Calculated properties

* BaAuGe (space group P-6m2): r2SCAN meta-GGA average volume per atom 28.2 Å^3/atom
* Bi₂CdSr₂ (space group Cmc2₁, #36): HSE06 hybrid DFT unit-cell edge length a 4.882 Å, lattice constant b 18.26 Å, c lattice constant 8.027 Å, crystal density 6.552 g/cc, average nearest-neighbor distance 3.136 Å, average distance from Cd to its 4 nearest neighbors 3.020 Å
* ZnPdCa (space group Imma, #74): PET-OMat-S (machine-learned potential) VRH shear modulus G 20.64 GPa, modulus of elasticity (Hill average) 56.34 GPa, Poisson's ratio (Hill) 0.365, polycrystalline longitudinal sound velocity 4.009 km s⁻¹, polycrystalline transverse sound velocity 1.850 km s⁻¹, Debye temperature derived from elastic moduli 230.8 K
* PtNi5 (space group P-6m2), +1.5% biaxial strain in the (0001) plane: DFT (PBEsol) lowest ω_opt(Γ) (< 0 if imaginary) 56.70 cm^-1
* NbAl (space group P63/mmc): DFT (PBEsol) phonon-limited basal-plane resistivity at room temperature 17.09 micro-ohm cm, phonon-limited electrical resistivity ρ_c at room temperature 29.63 micro-ohm cm, electron-phonon interaction constant lambda 0.535, electron mean free path λ (300 K) 6.092 nm
* Te₂O₃F₂ (space group P1̄, #2): HSE06+D3(BJ) lowest ω_opt(Γ) (< 0 if imaginary) 77.88 cm^-1
* RuMoTi₂ (space group Fm3̄m, #225): LAK E_form -0.39 eV per atom
* SnGeS₄ (space group I4̄, #82), +3% biaxial strain parallel to (100): HSE06 hybrid DFT lowest ω_opt(Γ) (< 0 if imaginary) 76.74 cm^-1
* KNbO3 (space group P4mm), -4.5% uniaxial strain along [001], other dimensions held: HSE06 hybrid DFT (remark: doubtful: two programs disagree under PBEsol) lowest ω_opt(Γ) (< 0 if imaginary) -213.9 cm^-1
* CuPtBa₂N (space group P4/mmm, #123): HSEsol N(E) within ~0.2 eV of E_F 0.323 states/eV per atom
* RhBaSbO₆ (space group P312, #149): HISS (remark: doubtful) conduction-band effective mass 2.80 mₑ
* Al2B3N5 (space group I-4m2): r2SCAN meta-GGA average volume per atom 7.6 Å^3/atom
* Fe3S4 (space group Fd-3m), at 5 GPa: r2SCAN meta-GGA (remark: doubtful: the run may have ended in a false, metastable or unconverged electronic or spin state) net spin moment 0.85 μB per atom
* Zr₃HfC₄ (space group Cm, #8), with the lattice vectors of HfZr₃B₄: r2SCAN meta-GGA N(E) within ~0.2 eV of E_F 0.140 states/eV per atom
* TiHf₃C₄ (space group Pm3̄m, #221): PET-OMAD-S (machine-learned potential) average volume per atom 11.7 Å^3/atom
* ZrAl₂ZnN₄ (space group Pm, #6): PET-MAD-S 1.6+D3(BJ) (machine-learned potential) VRH shear modulus G 79.10 GPa, modulus of elasticity (Hill average) 207.1 GPa, Poisson's ratio (Hill) 0.309, polycrystalline longitudinal sound velocity 7.828 km s⁻¹, polycrystalline transverse sound velocity 4.117 km s⁻¹, Debye temperature derived from elastic moduli 601.1 K